When Hf3ZrTa2Nb2Ge4 (space group C2) is calculated with r2SCAN, the average bond length from Zr to its 5 closest atoms is 2.792 Å and the average bond length from Hf to its 5 closest atoms is 2.791 Å.